First-principles data

compound & space group & case & theory & substitution energy [eV] \\
\hline
rhombohedral MnNa2O6Te & No. 146 & Se substitutional on O (3-fold site), 1 out of 24 & r2SCAN & 3.50 \\
tetragonal Ga2PSb & No. 122 & As substitutional on P, 1 out of 10 & PET-MAD-S 1.6 (machine-learned potential) & 0.06 \\
monoclinic AgAl4Co2Ni & No. 12 & Fe substitutional on Co, 1 out of 8 & PBEsol & 0.32 \\
Mg2TaPt3 & P4/mmm & Zn substituting for Mg, 1 in 8 & LDA & 0.42 \\